Computed values

formula & symmetry & system & method & remark & result \\
\hline
Al$_{8}$Fe$_{4}$Tb & I4/mmm & neutral H$_{\mathrm{i}}$ center, supercell size: 26 atoms & GGA-PBEsol & - & largest shift of a host atom 0.054 Å \\
AlGa$_{2}$AsSe$_{3}$(010) slab & Cm & film thickness 9.7 Å & r2SCAN+D3(BJ)-ATM & doubtful: the cell's symmetry or starting geometry may have kept it from a lower structure & electron affinity 4.0 eV \\
Ga$_{2}$Y$_{8}$InMg$_{5}$ & I4mm & large pair separation & TM & - & density of states within about 0.4 eV of the Fermi level 0.794 states/eV per atom \\
Ba2ScSnO6 & Fm-3m & Hf substituting for Sn, 1 in 4 & r²SCAN & - & lattice constant a 8.329 Å; mean distance from the doped site to its 6 nearest neighbours 2.074 Å; change in volume per atom 0.452 % \\
TaLaBa$_{2}$O$_{6}$ & R$\bar{3}$ & Sc$_{\mathrm{Ba}}$ center, substitution level 1/8 & mTASK & - & net spin moment of the cell 1 μB; largest spin moment on one atom 0.509 μB \\
HgCd$_{2}$O$_{3}$(11$\bar{2}$0) slab & R$\bar{3}$m & film thickness 5.1 Å & vdW-DF2 & - & electron affinity 4.9 eV \\
CsCl-type RuV & - & As$_{\mathrm{V}}$ center, substitution level 1/16 & r²SCAN & - & lattice constant a 2.995 Å; mean distance from the doped site to its 8 nearest neighbours 2.542 Å; change in volume per atom 0.881 % \\
Ba$_{3}$SiO$_{5}$ & I4/mcm & Na$_{\mathrm{Si}}$ center, substitution level 1/4 & r²SCAN & - & net spin moment of the cell 3 μB; largest spin moment on one atom 0.518 μB \\
Rh$_{3}$Sr$_{2}$Sb$_{4}$(001) slab & Fmmm & film thickness 6.6 Å & HSEsol & doubtful: it includes the strain energy of another functional's geometry & surface energy 0.4 J/m² \\
Cu$_{9}$HfMg$_{2}$ & R$\bar{3}$m & Pt$_{\mathrm{Cu}}$ center (site 1 of 3), substitution level 1/36 & BEEF-vdW & - & density of states within about 0.4 eV of the Fermi level 0.486 states/eV per atom \\
CdCaBaPAs(100) slab & Cmc2$_{1}$ & film thickness 8.7 Å & SCAN & doubtful: it includes the strain energy of another functional's geometry & surface energy 0.9 J/m² \\
PdRhFe(100) slab & P4/nmm & film thickness 5.4 Å & GGA-PBEsol & doubtful: the cells may differ in a second way, such as a distortion that only some of them made, so their differences needn't come from the stated change & work function 4.7 eV \\
SnMn$_{2}$S$_{6}$ & C2/m & neutral V$_{\mathrm{S}}$ center (next to 3 Mn), supercell size: 27 atoms & BEEF-vdW & doubtful: the moment doesn't fit the electron count, so bands are partly filled on this k-mesh & net spin moment of the cell 19.78 μB; largest spin moment on one atom 3.449 μB \\
AlNbZrC & P$\bar{6}$m2 & neutral H$_{\mathrm{i}}$ center, supercell size: 32 atoms, reference: pure elements & r2SCAN+rVV10 & - & formation energy -0.3 eV \\
ScY$_{4}$Se$_{4}$(110) slab & I4/m & film thickness 18.5 Å & GGA-PBEsol & - & density of states within about 0.2 eV of the Fermi level 0.756 states/eV per atom \\
BaAs3 & P21/c & (100) surface, 12.9 Å film & r2SCAN+D3(BJ)-ATM & - & calculated smallest direct gap 1.409 eV \\
SrMgAu & Pnma & (010) surface, 8.9 Å film & BEEF-vdW & doubtful & density of states within about 0.2 eV of the Fermi level 0.542 states/eV per atom \\
Ni2Au3CuSn6 & P-3m1 & neutral Au-on-Sn antisite (site 3 of 3), 36-atom cell, from the pure elements & GGA-PBEsol & - & formation energy 0.9 eV \\
Ga$_{4}$Cu$_{4}$Sr & I4/m & - & r²SCAN & - & lattice constant a 8.385 Å; lattice constant c 4.503 Å; density 6.510 g/cm³; mean distance to the nearest neighbour 2.470 Å; shortest distance between two atoms 2.378 Å \\
Ge$_{4}$SeTe$_{3}$ & Pm & Sb$_{\mathrm{Se}}$ center, substitution level 1/4 & SCAN & doubtful: it includes the strain energy of another functional's geometry & substitution energy 0.9 eV \\
W₂TiMoTe₈ & P1, triclinic & Te(W) (q = 0) defect, relative to the pure elements, supercell of 24 atoms & DFT-LDA & doubtful: it includes the strain energy of another functional's geometry & formation energy 1.9 eV \\
GaAuHf$_{4}$N$_{2}$(11$\bar{2}$0) slab & P$\bar{6}$m2 & film thickness 6.4 Å & HSE & - & calculated band gap 0.0 eV \\
BaIr & P63/mmc & (11-20) surface, 10.9 Å film & r²SCAN & - & mean distance to the nearest neighbour 2.810 Å; distance between the film's outermost nuclei 9.130 Å; shortest distance between two atoms 2.413 Å \\
Cu$_{2}$SiSeTe$_{2}$(010) slab & Cmc2$_{1}$ & film thickness 3.5 Å & BEEF-vdW & doubtful: it includes the strain energy of another functional's geometry & surface energy 0.2 J/m² \\
Ge$_{7}$Si$_{4}$C$_{3}$ & R3m & neutral V$_{\mathrm{Si}}$ center (site 2 of 4), supercell size: 42 atoms & GGA-PBEsol & - & density of states within about 0.4 eV of the Fermi level 0.155 states/eV per atom \\
MoMgRa$_{2}$O$_{6}$ & Fm$\bar{3}$m & - & HSE & - & calculated widest gap near the Fermi level 3.478 eV; calculated gap between filled and empty levels 3.478 eV \\
GaPd$_{2}$Ba & R$\bar{3}$m & - & optPBE-vdW & - & calculated band gap 0.0 eV \\
YHBrI & - & neutral V$_{\mathrm{Br}}$ center in a sheet, supercell size: 36 atoms & HISS & doubtful & electron affinity 3.0 eV \\
YB(100) slab & Cmcm & film thickness 3.5 Å & HSE & doubtful: it includes the strain energy of another functional's geometry & surface energy 1.6 J/m² \\
Sc2ZrO & P63/mmc & - & SevenNet-l3i5 (machine-learned potential) & doubtful: it relaxed to a cell whose proportions differ from the given one's by over 8% & bulk modulus 96 GPa \\
Ir$_{2}$Nb$_{3}$Ti$_{3}$ & Pmm2 & - & BEEF-vdW & - & density of states within about 0.4 eV of the Fermi level 0.916 states/eV per atom \\
IrCuS$_{2}$(100) slab & C2/m & film thickness 11.7 Å & MACE-MPA-0+D3(BJ) (machine-learned potential) & - & surface energy 1.3 J/m² \\